Calculated properties

1. orthorhombic Sc2ZrNi4Si4 in Immm, Ga_Si (6-fold site), substitution level 1/16: HSE12s D(E) averaged from about 0.4 eV below to about 0.4 eV above E_F 0.390 states/eV per atom
2. cubic MgIn7 in Fm-3m, Ca_Mg, substitution level 1/4: DFT-PBEsol (remark: doubtful) D(E) averaged from about 0.4 eV below to about 0.4 eV above E_F 0.516 states/eV per atom